First-principles data

BiYTe in P4/nmm, spin-orbit: if heavy by the Boltzmann equation for a metal (r2SCAN, scaled by Ziman's formula, with PBEsol's spin-orbit correction) → Ziman resistivity ρ_e-ph at T = 77 K (r²SCAN plus SOC correction, if any) 9.10 uOhm cm
GaMn3Ti3Ge2 in P-62m by r²SCAN → bulk modulus K 112 GPa
InLa2O2 in I4/mmm by r²SCAN → maximum atomic magnetic moment μ_max 0.65 μB, magnetic polarization J 0.00 T, energetic preference for ferromagnetism over the lowest-lying alternative ordering -32 meV per magnetic atom
Ti5Sb3 in P63/mcm, (11-22) surface by r²SCAN → work function 3.90 eV